Computed values

| crystal | space group | functional | result |
|---|---|---|---|
| LuZrSbO6 | P312, #149 | HSE06 | calculated minimum direct band gap 4.900 eV |
| MgAgP | P4/nmm | r²SCANh | calculated band gap 0.44 eV |